Calculated properties

LiGe₂N₃ (No. 36) | DFT (r2SCAN) | gap slope with pressure 39.5 meV/GPa | calculated gap slope with log volume -5.34 eV | calculated least direct gap slope with log volume -5.34 eV | hydrostatic bulk modulus 135 GPa
CuV2F12 (P-1) | r2SCAN+rVV10 | gap slope with pressure -78.2 meV/GPa | calculated gap slope with log volume 1.91 eV | calculated least direct gap slope with log volume 1.83 eV | log moment slope with log volume -0.06 | hydrostatic bulk modulus 24.4 GPa
AlW₂MoO₈ (aluminum tungsten molybdenum oxide) (No. 13) | r2SCAN+U | gap slope with pressure -5.9 meV/GPa | calculated gap slope with log volume 1.26 eV | calculated least direct gap slope with log volume 0.45 eV | log moment slope with log volume 0.43 | hydrostatic bulk modulus 215 GPa
AgInCr₄Se₈ (silver indium chromium selenide) (No. 216) | DFT (r2SCAN) | gap slope with pressure -10.6 meV/GPa | calculated gap slope with log volume 0.76 eV | calculated least direct gap slope with log volume 1.05 eV | log moment slope with log volume 0.49 | hydrostatic bulk modulus 72.1 GPa
Cu₂Mn(AsO₄)₂ (No. 2) | r2SCAN+U | gap slope with pressure -29.1 meV/GPa | calculated gap slope with log volume 2.75 eV | calculated least direct gap slope with log volume 2.47 eV | log moment slope with log volume 0.11 | hydrostatic bulk modulus 94.5 GPa
Ti₂Mn₂CoRhGe₂ (No. 115) | DFT (r2SCAN) | gap slope with pressure 1.3 meV/GPa | calculated gap slope with log volume -0.29 eV | calculated least direct gap slope with log volume -0.24 eV | hydrostatic bulk modulus 222 GPa
CaSb4Te7 (P-3m1) | r2SCAN+rVV10 | gap slope with pressure -104 meV/GPa | calculated gap slope with log volume 3.13 eV | calculated least direct gap slope with log volume 3.13 eV | hydrostatic bulk modulus 30.1 GPa
C₁₁H₁₁ClN₂O₃ (No. 2) | r2SCAN+rVV10 | gap slope with pressure -95.0 meV/GPa | calculated gap slope with log volume 1.29 eV | calculated least direct gap slope with log volume 0.95 eV | hydrostatic bulk modulus 13.6 GPa
nickel perrhenate (No. 12) | r2SCAN+U+rVV10 | gap slope with pressure -210 meV/GPa | calculated gap slope with log volume 2.04 eV | calculated least direct gap slope with log volume 2.10 eV | log moment slope with log volume 0.00 | hydrostatic bulk modulus 9.8 GPa
KNaLaNbO5 (P4/nmm) | DFT (r2SCAN) | gap slope with pressure 6.1 meV/GPa | calculated gap slope with log volume -0.47 eV | calculated least direct gap slope with log volume -1.16 eV | hydrostatic bulk modulus 77.7 GPa
Ag₃InTiS₄ (silver indium titanium sulfide) (No. 215) | r2SCAN+rVV10 | gap slope with pressure 13.4 meV/GPa | calculated gap slope with log volume -0.54 eV | hydrostatic bulk modulus 40.2 GPa
C₁₄H₁₅BrO (No. 4) | r2SCAN+rVV10 | gap slope with pressure -5.7 meV/GPa | calculated gap slope with log volume 0.07 eV | calculated least direct gap slope with log volume -0.12 eV | hydrostatic bulk modulus 12.1 GPa
AgSnSbSe₃ (No. 11) | r2SCAN+rVV10 | gap slope with pressure -68.5 meV/GPa | calculated gap slope with log volume 1.53 eV | calculated least direct gap slope with log volume 0.09 eV | hydrostatic bulk modulus 22.4 GPa
C₁₃H₁₈O₂ (No. 2) | r2SCAN+rVV10 | gap slope with pressure -39.6 meV/GPa | calculated gap slope with log volume 0.51 eV | calculated least direct gap slope with log volume 0.51 eV | hydrostatic bulk modulus 12.9 GPa
La₂MgO₄ (lanthanum magnesium oxide) (No. 139) | DFT (r2SCAN) | gap slope with pressure -9.7 meV/GPa | calculated gap slope with log volume 1.43 eV | calculated least direct gap slope with log volume 1.43 eV | hydrostatic bulk modulus 148 GPa
Na₂CuAs (sodium copper arsenide) (No. 63) | DFT (r2SCAN) | gap slope with pressure -19.1 meV/GPa | calculated gap slope with log volume 0.65 eV | calculated least direct gap slope with log volume 0.10 eV | hydrostatic bulk modulus 33.9 GPa